## C$_{8}$H$_{5}$NiS$_{5}$ (space group P2$_{1}$)
r²SCAN+D3(BJ) results
net magnetization: 0.1 Bohr magnetons per atom

## Ni5Cu2Au2 (space group Immm)
DFT (PBEsol) results
net magnetization: 0.2 Bohr magnetons per atom

## LaNiO$_{6}$Br (space group P312), spiral magnetic structure, 120° turn angle
DFT-LDA results
remark: doubtful: this method may have relaxed the cell to another structure than the given one
net magnetization: 0.0 Bohr magnetons per atom

## Fr2Ni2Br3Cl3 (space group R-3m)
PBEsol+SOC results
net magnetization: 0.1 Bohr magnetons per atom